Computed values

| Compound | Symmetry | Case | Theory | Remark | Result |
|---|---|---|---|---|---|
| NaSrTa2O6 | #65 | +2% (001) biaxial strain, out-of-plane dimension fixed | LDA | - | electronic DOS in a window of about ±0.2 eV centered on the Fermi energy 0.169 states/eV per atom; energy difference ΔE with respect to the unstrained lattice 9.539 meV atom⁻¹; average in-plane stress (tensile positive) 6.547 GPa |
| Co2Ir | I4/mmm | - | LDA | not the ground state | electronic DOS in a window of about ±0.2 eV centered on the Fermi energy 1.433 states/eV per atom; mean Fermi velocity ⟨v_F⟩ 3.034 10⁵ m/s; DOS spin polarization near E_F -10.74 %; max. atomic spin moment m_s 1.567 μB |
| hcp Re | #194 | (11-20) in-plane biaxial strain of +3% | r2SCAN | - | electronic DOS in a window of about ±0.2 eV centered on the Fermi energy 0.796 states/eV per atom; energy difference ΔE with respect to the unstrained lattice 55.33 meV atom⁻¹; average in-plane stress (tensile positive) 19.16 GPa |
| h-TiAl2 | - | uniaxial strain ∥ [010]: +1% | PBE | - | electronic DOS in a window of about ±0.2 eV centered on the Fermi energy 0.443 states/eV per atom; energy difference ΔE with respect to the unstrained lattice 0.829 meV atom⁻¹; uniaxial stress σ (positive in tension) 1.785 GPa |
| SnSbF | #187 | - | LDA (VWN) | - | electronic DOS in a window of about ±0.2 eV centered on the Fermi energy 0.490 states/eV per atom; mean Fermi velocity ⟨v_F⟩ 6.835 10⁵ m/s |
| InB3N3As | #25 | - | LAK | - | electronic DOS in a window of about ±0.2 eV centered on the Fermi energy 0.158 states/eV per atom |
| FeNiB | Fmmm | +1.5% uniaxial strain along [001] | PBEsol | - | electronic DOS in a window of about ±0.2 eV centered on the Fermi energy 0.846 states/eV per atom; DOS spin polarization near E_F -3.35 %; max. atomic spin moment m_s 1.578 μB; energy difference ΔE with respect to the unstrained lattice 1.891 meV atom⁻¹; uniaxial stress σ (positive in tension) 4.562 GPa |
| GaAl | #166 | - | PBEsol | - | electronic DOS in a window of about ±0.2 eV centered on the Fermi energy 0.399 states/eV per atom |